Computed values

Formula  Space group  System  Theory  Remark  Result
P21/c ZrO2 with 6.25% of the cations replaced by La and 3.12% by Mo  -  fully relaxed, single Zr29La2MoO64 SQS  PBEsol  not checked against measurements  relative energy with respect to the ferroelectric Pca2_1 phase -31.6 meV per formula unit
gas-phase formation of SnI4 and CH4 from Sn(CH3)I3 and HI by protonolysis  -  -  transition-state theory with Eckart tunneling on PW6B95-D3(BJ)//ωB97X-D3(BJ)  the same calculation in ωB97M-V missed its lab check on rates  log₁₀ of the second-order rate constant (cm³ molecule⁻¹ s⁻¹) in the infinite-pressure limit at 100 °C -32.5; log₁₀ of the second-order rate constant (cm³ molecule⁻¹ s⁻¹) in the infinite-pressure limit at 200 °C -28.7; log₁₀ of the second-order rate constant (cm³ molecule⁻¹ s⁻¹) in the infinite-pressure limit at 300 °C -26.1; log₁₀ of the second-order rate constant (cm³ molecule⁻¹ s⁻¹) in the infinite-pressure limit at 400 °C -24.3
Sr atom dissolved interstitially in amorphous Si2N2O  -  lowest-energy site per supercell, averaged over supercells  DD-PBE0 on r²SCAN geometries  not checked against measurements; a learned potential made the glass; the guest binds to a flaw of the glass in some cells  transition level (+2/0) above E_v 3.04 eV
2H-WSe2  P63/mmc  Re on W's site next to interstitial H, 2H polytype, at the measured lattice, charge 0, C2v symmetry, local vibrational mode: the 2nd highest of 3  PBEsol  -  harmonic vibrational wavenumber 1219 cm-1
HfO2  Pca21  Ta on Hf's site next to interstitial H, charge -2, C1 symmetry, local vibrational mode: the 2nd highest of 3  r2SCAN  -  change in harmonic wavenumber upon deuteration at the defect's H site -364.7 cm-1; harmonic frequency ratio r = ω(H)/ω(D) for deuterium substitution of the defect's hydrogen 1.377
amorphous In-Ga-Zn oxide (In:Ga:Zn = 3:2:1)  -  O atom (neighbours Ga at 1.82 Å (which has 4 O), In at 2.15 Å (6 O), In at 2.35 Å (6 O), In at 2.52 Å (7 O)), defect-free, quenched sample 4, 1 eV broadening, energy scale calibrated to ZnO's measured peak  LAK with a full core hole on r²SCAN geometries  such values missed their lab check; a learned potential made the glass  O K-edge absorption onset at a cross section of 0.25 Mb 531.83 eV; O K-edge XAS centroid (528–548 eV) 538.27 eV; position of the 1st of 3 absorption peaks at the O K edge 534.3 eV; energy position of oxygen K-edge XANES peak 2 of 3 538.5 eV; oxygen K-edge NEXAFS peak position (3rd peak out of 3) 542.4 eV
wurtzite AlN  P6_3mc  vacancy–germanium complex (V_Al–Ge_Al), charge +1, spin 3/2, about Cs symmetry, nucleus: Al with 4 N at 1.87 to 1.90 Å, 3.18 Å from the atom with the most spin, mean of 2 alike  HSE06  the isotropic part lacks core polarization  isotropic ²⁷Al HFCC -9.54 MHz; ²⁷Al dipolar hyperfine coupling b (A_∥ = a_iso + 2b) 0.32 MHz
amorphous mixed oxide of indium, gallium and zinc in the atomic proportions 3:1:1  -  In atom (bonded to 5 O; to 4 O without the defect; 2.99 Å from the defect) at interstitial H (charge -1; as a hydroxyl; nearest metals Ga at 2.4 Å, Ga at 2.4 Å, In at 3.0 Å, In at 3.0 Å and Zn at 3.3 Å)  HSE06 on r²SCAN geometries  such values missed their lab check, which had only other elements; a learned potential made the glass; metals trap two of the electrons, and in HSE06 such forms are almost never as stable as charge +1; includes a lasting rearrangement of the glass  C_Q(¹¹⁵In) -267 MHz
3C-SiC  -  phosphorus–boron complex (P_Si–B_Si), 3C polytype, charge 0, Cs symmetry, local vibrational mode: the 2nd highest of 4, mostly of atoms other than the defect's P and B, in a phonon gap  r2SCAN  its lab check passed, but had no case like this  harmonic vibrational wavenumber 713 cm-1
clean Ru(0001)  -  band of the symmetric C-H stretch of CH3 bonded to O (one mode per cell) at the reacting site before the step OMe* → H2C=O* + H* (earlier: OMe is adsorbed alone), 1.0 nm² surface cell  PBEsol  not checked against measurements  out-of-plane IR intensity per cell 18 km/mol
Mo  Im-3m  W-F pair (W on Mo's site and F off-centre on a vacant Mo site), 108-site cell, d_pair = 3.80 Å, site-to-site distance 4.46 Å, 2 host neighbors in common, CN(F–Mo) = 5  r2SCAN  -  excess relaxation volume of the pair over the two separated defects combined 0.0 Å³; maximum displacement d_max of the host atoms 0.08 Å; net Bader charge of tungsten -0.16 e; minimum W-Mo distance 2.73 Å; distance of the tungsten atom from its nominal lattice position 0.01 Å; net Bader charge of fluorine -0.79 e
Ni2Al3  P-3m1  free-standing 1.06 nm diameter [0001] nanowire, Al19Ni13 per period, 32 atoms in total  r2SCAN  this method missed its lab check on elements' work functions  work function 4.60 eV
amorphous Si3N4 bearing 4.3 NH2 groups and 4.3 NH groups per square nanometer  -  Si atom (in a molecule with no bond to the surface; bonded to N and 3 C) of intact adsorbed SiMe3(NMe2), adsorbed at a surface density of 0.86 × 10¹⁴ per cm²  HSE06 ΔSCF on r²SCAN+rVV10 geometries  its lab check passed, but had no case like this; one small patch, and a learned potential made the glass; the surface is metastable, as it has a lower form  E_B(Si 2p3/2) (adsorbate-free surface E_vac = 0, calibrated to one experimental line) 105.28 eV; Si 2p3/2 BE shift from the substrate signal 0.01 eV
periclase (MgO)  -  titanium–boron complex (Ti_Mg–B_Mg), charge +2, spin 1/2, about C1 symmetry, nucleus: Ti with 6 O at 1.97 to 2.15 Å, part of the defect and with the most spin  HSE06  transition-metal guests' couplings missed their lab check; much of the isotropic part may be the PAW potential's error; the orbital term is left out, and may be large  isotropic HFCC of titanium-47 43.9 MHz
diamond-cubic Ge  -  substitutional tellurium (Te_Ge), charge state +1, 1 unpaired electron  r2SCAN  sensitive to a small gap between the defect's levels  bond-stretching force constant k between Te and its nearest Ge neighbor 3.8 eV/Å²; Te–Ge stretching force constant for the 2nd to 4th nearest Ge atoms 3.2 eV/Å²
amorphous gallium zinc oxide with an atomic Ga:Zn ratio of 1:5  -  Ga atom (neighbours O at 1.84, 1.85 and 1.86 Å; H at 1.62 Å; nearest metal Zn at 3.02 Å; 1.62 Å from the defect) at an O vacancy holding two H (charge +2; as one H on metal and a hydroxyl; the missing O was bonded to 2 Ga and 1 Zn; nearest metals Ga at 1.7 Å, Zn at 2.0 Å, Ga at 2.9 Å, Zn at 3.0 Å and Ga at 3.3 Å)  r2SCAN  not checked against measurements; a learned potential made the glass; without the cell's charged background, about 0.2 eV higher per unit of positive charge; with the core hole its sign may differ  initial-state ΔBE(Ga 1s) vs. the Ga mean in the defect-free film 0.60 eV; Ga 1s BE shift (initial state only, same atom, defective minus pristine) 0.43 eV